DFT results

baddeleyite (zirconia), substitutional carbon impurity at the oxygen site paired with a substitutional chlorine impurity at the oxygen site, charge 0, spin 1/2, on the O site with 4 Zr at a mean 2.21 Å and the O site with 3 Zr at a mean 2.09 Å, about C1 symmetry, nucleus: Zr with 6 O at 2.03 to 2.22 Å and 1 Cl at 2.44 Å, 4.71 Å from the atom with the most spin by PBEsol on HSE06 geometries (remark: this charge is never the stable one; the sign means little, as η is near 1) -> quadrupolar coupling constant of ⁹¹Zr -23.0 MHz
HZO (HfZrO₄) [Pc, No. 7], substitutional tungsten impurity at the hafnium site paired with a hafnium vacancy defect, polar orthorhombic phase, Hf and Zr in alternate (001) planes, charge -3, spin 1/2, about C1 symmetry, nucleus: Zr with 7 O at 1.94 to 2.46 Å, 3.87 Å from the atom with the most spin by PBEsol on HSE06 geometries (remark: not checked against measurements) -> quadrupolar coupling constant of ⁹¹Zr -27.2 MHz